Calculated properties

## AuCu3-type LuPd$_3$, r2SCAN structure
DFT-PBEsol results
mean Fermi velocity: 5.80 ×10⁵ m/s